MgHf3N4 in Pm-3m, No. 221, neutral V_Mg, relative to the pure elements, supercell of 32 atoms by rev-vdW-DF2 (remark: doubtful) => formation energy E_f 1.84 eV
CeCr2CSi2 in P4/mmm, No. 123, neutral C_Si, relative to the pure elements, supercell of 24 atoms by r2SCAN => formation energy E_f 2.06 eV